r2SCAN+rVV10 run on Te2Se in P63mc finished: bulk modulus B = 28 GPa